Simulation summary

| crystal | case | method | remark | result |
|---|---|---|---|---|
| substitutional H on an O site in amorphous indium gallium oxide (In/Ga = 3/1) | charge state +1, H bonded to Ga (1.63 Å) and In (2.03 Å), closest O 2.67 Å away from H | r2SCAN meta-GGA | a learned potential made the glass; this method's wavenumbers just missed their lab check | highest harmonic wavenumber of H 1624 cm-1; Bader charge of H -0.46 e |
| C at the coincidence interface of Mo(110) with N-terminated wurtzite AlN(000-1) | one solute atom per 0.84 nm², matched at 6:5 surface cells, rotated by 19.5°, AlN strained by 1.4% and -0.6% | r2SCAN meta-GGA | not checked against measurements; an idealized interface, with no sites tried inside the AlN | segregation energy from an interstitial site in bulk Mo (negative if bound) (most stable site) -1.33 eV |